When an In-for-Zn substitution (In_Zn) in orthorhombic ordered Mg₀.₅Zn₀.₅F₂ [Cmmm] (substituted fraction x = 1/4) is calculated with PW91 (remark: doubtful: the moment doesn't fit the electron count, so bands are partly filled on this k-mesh), the total spin magnetic moment of the cell is 0.531 μ_B and the maximum atom-resolved spin moment is 0.170 μ_B.

When In substituting for Zn in wurtzite ZnTe [P63mc] (under +0.8% of biaxial strain in the (0001) plane, 1 in 18) is calculated with DFT-PBE (remark: doubtful), the total spin magnetic moment of the cell is 0.243 μ_B and the maximum atom-resolved spin moment is 0.050 μ_B.

We ran DFT-PBEsol on a P-for-O substitution (P_O) in hexagonal CaClHO [P6₃mc] (dopant: P, 25%) (remark: doubtful) and found that its total spin magnetic moment of the cell is 0.467 μ_B and its maximum atom-resolved spin moment is 0.164 μ_B.

When an In-for-Si substitution (In_Si) (site 2 of 2) in tetragonal ordered Ge₀.₅Si₂.₅N₄ [I-4] (substituted fraction x = 1/10) is calculated with DFT (LDA), the total spin magnetic moment of the cell is 0.996 μ_B and the maximum atom-resolved spin moment is 0.110 μ_B.

When a Bi-for-Te substitution (Bi_Te) in monoclinic ordered W₀.₅Mo₀.₅Se₁.₇₅Te₀.₂₅ [Cm] (substituted fraction x = 1/4) is calculated with r²SCAN+D3(BJ), the total spin magnetic moment of the cell is 1 μ_B and the maximum atom-resolved spin moment is 0.169 μ_B.

We ran PBE+D3(BJ) on an In-for-Mo substitution (In_Mo) (next to 4 S and 2 Se) in triclinic ordered MoS₁.₅Se₀.₅ [P-1] (substituted fraction x = 1/8) (remark: doubtful: the moment doesn't fit the electron count, so bands are partly filled on this k-mesh) and found that its total spin magnetic moment of the cell is 0.564 μ_B and its maximum atom-resolved spin moment is 0.122 μ_B.

We ran revPBE+D3 on a neutral missing K atom (v_K) in cubic ordered KMg₀.₅Zn₀.₅F₃ [Fm-3m] (supercell size: 30 atoms) (remark: doubtful) and found that its total spin magnetic moment of the cell is 1 μ_B and its maximum atom-resolved spin moment is 0.068 μ_B.

We ran mBJ on the neutral Cu interstitial (Cuᵢ) in schafarzikite-type NiO₄Sb₂ (supercell size: 28 atoms) (remark: not the ground state; doubtful: the moment doesn't fit the electron count, so bands are partly filled on this k-mesh) and found that its total spin magnetic moment of the cell is 8.333 μ_B and its maximum atom-resolved spin moment is 1.774 μ_B.